intermetallic Ba<sub>2</sub>CaPt [Pnna] by r²SCAN => ΔE<sub>f</sub> -0.58 eV per atom
strontium calcium vanadium chloride SrCa<sub>2</sub>VCl<sub>8</sub> [P2/m] by r²SCAN+U+rVV10 => ΔE<sub>f</sub> -2.44 eV per atom
intermetallic MnFe<sub>3</sub> [Imm2] by r²SCAN => ΔE<sub>f</sub> 0.16 eV per atom
intermetallic Hf<sub>2</sub>RhAu<sub>6</sub> [C2/m] by r²SCAN => ΔE<sub>f</sub> -0.47 eV per atom
silver plutonium chloride AgPuCl<sub>6</sub> [R-3] by r²SCAN+U => ΔE<sub>f</sub> -1.39 eV per atom
copper uranium sulfide Cu<sub>2</sub>U<sub>3</sub>S<sub>7</sub> [P6<sub>3</sub>] by r²SCAN => ΔE<sub>f</sub> -1.49 eV per atom
MgCd3(SeO3)4 [P-1] by r²SCAN => ΔE<sub>f</sub> -1.30 eV per atom
NaCeSiS4 [P21/m] by r²SCAN => ΔE<sub>f</sub> -1.57 eV per atom
ordered Ba<sub>0.5</sub>Sr<sub>0.5</sub>Si<sub>2</sub> [C222<sub>1</sub>] by r²SCAN => ΔE<sub>f</sub> -0.43 eV per atom
intermetallic Zr<sub>3</sub>Pd<sub>2</sub>Zn<sub>4</sub> [Cccm] by r²SCAN => ΔE<sub>f</sub> -0.48 eV per atom
Y2NbIr4Ge3 [P-4m2] by r²SCAN => ΔE<sub>f</sub> -0.84 eV per atom
InNb(PO<sub>4</sub>)<sub>2</sub> [C2/m] by r²SCAN => ΔE<sub>f</sub> -2.35 eV per atom
Li2AgGeF8 [Cmmm] by r²SCAN => ΔE<sub>f</sub> -2.51 eV per atom
Y6Fe2Ga [Immm] by r²SCAN => ΔE<sub>f</sub> -0.12 eV per atom
intermetallic Sc<sub>2</sub>MoAl<sub>3</sub> [R-3m] by r²SCAN => ΔE<sub>f</sub> -0.46 eV per atom
Mg6Pd2Au [P42/mnm] by r²SCAN => ΔE<sub>f</sub> -0.48 eV per atom
strontium niobium oxide Sr<sub>22</sub>Nb<sub>10</sub>O<sub>47</sub> [P1] by r²SCAN => ΔE<sub>f</sub> -3.12 eV per atom
Co<sub>3</sub>B<sub>7</sub>O<sub>13</sub>Cl [R3c] by r²SCAN+U => ΔE<sub>f</sub> -2.33 eV per atom
intermetallic TaPt<sub>7</sub> [C2/m] by r²SCAN => ΔE<sub>f</sub> -0.44 eV per atom
cesium rubidium indium iodide CsRb<sub>3</sub>In<sub>2</sub>I<sub>6</sub> [C2/m] by r²SCAN+rVV10 => ΔE<sub>f</sub> -1.28 eV per atom
DyNi2B2C [I4/mmm] by r²SCAN => ΔE<sub>f</sub> -0.58 eV per atom
RbAt [Fm-3m] by r²SCAN+rVV10 => ΔE<sub>f</sub> -1.51 eV per atom
tungsten iron boride WFe<sub>22</sub>B<sub>6</sub> [F-43m] by r²SCAN => ΔE<sub>f</sub> -0.12 eV per atom
LaRh3 [R-3m] by r²SCAN => ΔE<sub>f</sub> -0.55 eV per atom
LiTaAs<sub>2</sub>O<sub>6</sub> [C2] by r²SCAN => ΔE<sub>f</sub> -2.03 eV per atom
C<sub>12</sub>H<sub>14</sub>Cl<sub>4</sub>CuF<sub>2</sub>N<sub>2</sub> [P2<sub>1</sub>/c] by r²SCAN+rVV10 => ΔE<sub>f</sub> -0.37 eV per atom
La2Mg3 [P4/mmm] by r²SCAN => ΔE<sub>f</sub> -0.09 eV per atom
MnPoI<sub>6</sub> [P-31m] by r²SCAN+U+rVV10 => ΔE<sub>f</sub> -0.43 eV per atom
Na<sub>2</sub>Hf(PO<sub>4</sub>)<sub>2</sub> [P-3] by r²SCAN => ΔE<sub>f</sub> -2.78 eV per atom
henmilite Ca2Cu[B(OH)4]2(OH)4 [P-1] by r²SCAN => ΔE<sub>f</sub> -1.66 eV per atom
barium palladium germanide Ba<sub>4</sub>Pd<sub>3</sub>Ge [Pmm2] by r²SCAN => ΔE<sub>f</sub> -0.59 eV per atom
Sr2CuF6 [Pba2] by r²SCAN+U => ΔE<sub>f</sub> -3.44 eV per atom